Simulation summary

According to N12, ZnPtTaLi (F-43m) (remark: doubtful) has a mean electronic relative permittivity of 22.30 and a long-wavelength refractive index (mean over directions) of 4.722.